When a (100)-oriented SbSiV surface (P4/nmm) (7.0 Å thin film) is calculated with DFT-PBEsol, the near-Fermi-level density of states (DOS, window half-width ≈ 0.2 eV) is 0.753 states/eV per atom, the spin polarization ratio near the Fermi energy is 0.11 % and the maximum atom-resolved spin moment is 1.174 μB. We ran DFT (r2SCAN) on W substituting for Cr in SrMnCr2O8 (P-3) (1 in 6) (remark: not the ground state) and found that its cell length a is 5.504 Å, its lattice constant c is 6.829 Å, its mean dopant–neighbour distance over the 4 closest atoms is 1.778 Å and its volume change per atom is 1.837 %. When In3GaAl8As12 (Cm) is calculated with hybrid DFT (HSE06) (remark: doubtful: it includes the strain energy of another functional's geometry), the excess enthalpy over a mechanical mixture of Imm2 InAl2As3 and Imm2 GaAl2As3 is 2.395 meV per atom. When Cr substituting for Hf in AlB2-type HfB2 (P6/mmm) (1 in 8) is calculated with DFT-PBEsol (remark: doubtful), the near-Fermi-level density of states (DOS, window half-width ≈ 0.4 eV) is 0.215 states/eV per atom, the net magnetic moment of the simulation cell (spin only) is 0.007 μB and the maximum atom-resolved spin moment is 0.007 μB. When AgAlO8Se2 (C2/m) is calculated with hybrid DFT (HSE06), the calculated widest gap in the density of states around EF is 3.764 eV and the calculated E_LUMO − E_HOMO is 3.764 eV. When TaMoS2Se2 (Pmc21) is calculated with r2SCAN+rVV10, the ΔEf is -1.00 eV/atom. We ran hybrid DFT (HSE06) on germanium replacing nitrogen (3-fold site) in CN4Si2 (Pc) (substituted fraction x = 1/16) and found that its calculated widest gap in the density of states around EF is 2.290 eV, its calculated E_LUMO − E_HOMO is 1.946 eV, its net magnetic moment of the simulation cell (spin only) is 1 μB and its maximum atom-resolved spin moment is 0.376 μB. We ran hybrid DFT (HSE06) on selenium replacing tellurium in strontium tellurite (P21/c) (substituted fraction x = 1/8) and found that its cell length a is 6.834 Å, its lattice constant b is 7.229 Å, its lattice constant c is 8.673 Å, its mean dopant–neighbour distance over the 3 closest atoms is 1.694 Å and its volume change per atom is -0.725 %. When Zr2Pt2Ga (C2/c) is calculated with DFT-PBEsol, the near-Fermi-level density of states (DOS, window half-width ≈ 0.2 eV) is 0.768 states/eV per atom, the shear modulus (VRH average) is 50.94 GPa, the VRH Young's modulus is 139.2 GPa, the Poisson's ratio (Voigt–Reuss–Hill average) is 0.366, the polycrystalline P-wave velocity is 4.450 km s⁻¹ and the transverse acoustic velocity vT in polycrystalline form is 2.048 km s⁻¹. We ran HISS on the (11-20) surface of SrMgGa4 (P-6m2) (6.6 Å film) and found that its work function Φ is 3.41 eV. When Mn2Pd3Ag5Au (Cm) is calculated with WC, the magnetic moment per atom is 0.79 Bohr magnetons per atom. When Ga8RhSe7 (Pm) (middle impurity pair) is calculated with PET-OMat-S (machine-learned potential) (remark: doubtful: it includes the strain energy of another functional's geometry), the pair interaction energy E_int (negative values indicate attraction) is -0.169 eV. We ran MS-PBEl on In substituting for Al in HfTi2Al4 (I4/mmm) (1 in 16) (remark: doubtful: it includes the strain energy of another functional's geometry) and found that its substitution energy is 0.49 eV. We ran DFT-PBEsol on a (110) thin film of In3Zr5 (~8 Å slab cut parallel to the {101} planes of the tetragonal parent structure) and found that its near-Fermi-level density of states (DOS, window half-width ≈ 0.2 eV) is 1.277 states/eV per atom. When a (100)-oriented As2Co4Hf surface (P42/mnm) (10.4 Å thin film) is calculated with PET-OMat-S (machine-learned potential), the surface formation energy is 1.81 J/m^2. When a (11-20)-oriented Al2AsB2P3 surface (P3m1) (5.3 Å thin film) is calculated with hybrid DFT (HSE06), the calculated energy gap is 0.63 eV. When the (110) surface of WIr2In (P4/mmm) (4.0 Å film) is calculated with hybrid DFT (HSE06), the work function Φ is 4.72 eV. When neutral bismuth on the sodium site (site 2 of 2) in Ag2BiNa4Sb (Amm2) (supercell size: 32 atoms) is calculated with DFT (r2SCAN), the mean radial shift ⟨Δr⟩ of the defect's first neighbours (negative if inward) is 0.005 Å and the maximum host-atom displacement Δr_max is 0.151 Å. We ran hybrid DFT (HSE06) on a (010) film of MnPdTe4 (about 8 Å thick ({11-20} on the underlying hexagonal axes), with Ni for the outermost Mn) and found that its calculated energy gap is 0.00 eV. When a (100) film of RuB2 (about 10 Å thick) is calculated with hybrid DFT (HSE06), the near-Fermi-level density of states (DOS, window half-width ≈ 0.2 eV) is 0.177 states/eV per atom. When a (100)-oriented Ag2CuMg surface (I-4m2) (5.9 Å thin film) is calculated with DFT (LDA), the near-Fermi-level density of states (DOS, window half-width ≈ 0.2 eV) is 0.363 states/eV per atom. When a (101)-oriented GeSY surface (P4/nmm) (10.3 Å thin film) is calculated with DFT (LDA) (remark: doubtful: it includes the strain energy of another functional's geometry), the surface formation energy is 1.06 J/m^2. When K substituting for Sr in Sr2Pt3NiAl4 (C222) (1 in 6) is calculated with DFT (r2SCAN), the near-Fermi-level density of states (DOS, window half-width ≈ 0.4 eV) is 0.472 states/eV per atom. When a (100)-oriented AsIn3SSe2 surface (Pmn21) (6.2 Å thin film) is calculated with hybrid DFT (HSE06), the ionization potential (IP) is 6.16 eV. We ran r2SCAN+SOC on diindium pentatelluride(I) (Cc) and found that its calculated widest gap in the density of states around EF is 0.997 eV and its calculated E_LUMO − E_HOMO is 0.997 eV. When a (100)-oriented Co3Fe2Ni2 surface (C2/m) (7.7 Å thin film) is calculated with EAM (force field), the surface formation energy is 2.10 J/m^2. When a neutral molybdenum vacancy (next to 4 Nb and 4 Ta) in Mo4Nb3Ta (Pmmm) (32-atom simulation cell, with respect to the elemental phases) is calculated with DFT-PBEsol, the E_f is 3.36 eV. We ran optB88-vdW on a (10-10)-oriented Al3RuTa2 surface (P63/mmc) (4.4 Å thin film) and found that its near-Fermi-level density of states (DOS, window half-width ≈ 0.2 eV) is 0.570 states/eV per atom. When a neutral O interstitial in Ca2Au4AgAl3 (P-4m2) (30-atom cell, from the pure elements) is calculated with DFT-PBEsol, the E_f is -3.34 eV. We ran DFT (r2SCAN) on a (110)-oriented NiPtSb4 surface (P2/m) (9.5 Å thin film) and found that its work function Φ is 4.70 eV. We ran r2SCAN+rVV10 on Ge substituting for Fe in L10 NiFe (P4/mmm) (1 in 16) and found that its near-Fermi-level density of states (DOS, window half-width ≈ 0.4 eV) is 0.596 states/eV per atom, its spin polarization ratio near the Fermi energy is -49.99 %, its net magnetic moment of the simulation cell (spin only) is 53.24 μB and its maximum atom-resolved spin moment is 2.968 μB. We ran DFT (r2SCAN) on Nb5BSi3 (P63/mcm) and found that its near-Fermi-level density of states (DOS, window half-width ≈ 0.4 eV) is 0.429 states/eV per atom.